LaZrN2 (R-3m, rhombohedral), Pb-for-Zr substitution, 1 in 7; DFT (PBEsol); energy of substitution 6.11 eV
hafnium digermanide (P3_212, trigonal), Zr-for-Hf substitution, 1 in 9; r2SCAN+SOC (remark: doubtful: it includes the strain energy of another functional's geometry); energy of substitution -0.28 eV
Ba2RuIrGa6 (Fm-3m), Hg substituting for Ga, 1 in 24; HSE06 hybrid DFT; energy of substitution 0.55 eV
Ga3Al3N5P (Cm), C substituting for N (site 1 of 5), 1 in 15; r2SCAN+D3(BJ)-ATM; energy of substitution 2.03 eV
PbTe3 (P4/nmm, tetragonal), Se-for-Te substitution (next to 6 Te), 1 in 24; PET-MAD-S 1.6 (machine-learned potential); energy of substitution 0.09 eV
LaAu10Ag2 (P-1, triclinic), Cd-for-Au substitution (site 5 of 6), 1 in 20; HSE06 hybrid DFT; energy of substitution -0.38 eV
Heusler NbRu2Al, Cd-for-Al substitution, 1 in 8; rVV10 (remark: doubtful: it includes the strain energy of another functional's geometry); energy of substitution 2.52 eV
Sr3Ir4Ga4 (I-42m, tetragonal), Si-for-Ga substitution, 1 in 12; DFT (PBEsol); energy of substitution -0.76 eV
Sc4Os7Ge6 (Im-3m, cubic), Mg-for-Sc substitution, 1 in 8; r2SCAN meta-GGA; energy of substitution 2.07 eV
IrAl3 (Pnma, orthorhombic), In-for-Al substitution (site 1 of 2), 1 in 24; BEEF-vdW (remark: doubtful: it includes the strain energy of another functional's geometry); energy of substitution 0.93 eV
Zr5Ge3O (P-31m, trigonal), Pb-for-Zr substitution (8-fold site), 1 in 30; MS1 (remark: doubtful: it includes the strain energy of another functional's geometry); energy of substitution 3.56 eV
Mg3Ga2SnO8 (Cm), Al substituting for Mg (site 1 of 3), 1 in 6; DFT-LDA (remark: doubtful: it includes the strain energy of another functional's geometry); energy of substitution -0.74 eV
Ta3B2 (P4/mbm, tetragonal), Zn-for-Ta substitution (6-fold site), 1 in 18; r2SCAN+rVV10; energy of substitution 3.82 eV
BaPdSiGe2 (I4mm, tetragonal), As-for-Ge substitution, 1 in 10; r2SCAN meta-GGA (remark: doubtful); energy of substitution -0.31 eV
WMoPt2 (Pm), Re substituting for Mo (next to 2 Mo, 8 Pt and 2 W), 1 in 8; PET-OMat-S (machine-learned potential); energy of substitution 0.30 eV
Pd5ZnBi (P4/mmm), P substituting for Bi, 1 in 4; PET-MAD-S 1.6 (machine-learned potential); energy of substitution -0.39 eV
LiSrBi (Pnma), Ca substituting for Sr, 1 in 8; HSE06 hybrid DFT; energy of substitution 0.17 eV
AgSe2NbO7 (Cmcm, orthorhombic), Ga-for-Se substitution, 1 in 8; rVV10; energy of substitution -1.11 eV
orthorhombic cadmium stannate, vanadium-for-Sn substitution, 1 in 4; r2SCAN+rVV10; energy of substitution -1.75 eV
AuIn2 (Fm-3m, cubic), Y-for-Au substitution, 1 in 8; DFT (PBEsol); energy of substitution 1.40 eV
Co2AsTe2, Sn substituting for As in a sheet, 1 in 7; r2SCAN+SOC (remark: doubtful: it includes the strain energy of another functional's geometry); energy of substitution 0.66 eV
chalcopyrite copper gallium sulfide (I-42d, tetragonal), Sn-for-Ga substitution, 1 in 8; DFT (PBEsol); energy of substitution 1.66 eV
K4ZnAsP (R3m), Rb substituting for K (next to 3 As, 6 K and 1 P), 1 in 16; DFT (PBEsol); energy of substitution 0.07 eV
C15 TaV2, Ti-for-vanadium substitution, 1 in 16; r2SCAN meta-GGA; energy of substitution 0.72 eV